| formula | space group | theory | result |
|---|---|---|---|
| MgZrPt | No. 62 | r2SCAN | states at Fermi level with spin-orbit coupling 0.52 per eV per atom; cohesive energy with spin-orbit coupling 5.01 eV/atom |
| Sc2PtAu | Pmc21 | r2SCAN | states at Fermi level with spin-orbit coupling 0.66 per eV per atom |
| LaRu4Bi12 | No. 204 | r2SCAN+rVV10 | states at Fermi level with spin-orbit coupling 0.44 per eV per atom |
| NpOsPN | No. 129 | r2SCAN | states at Fermi level with spin-orbit coupling 0.60 per eV per atom |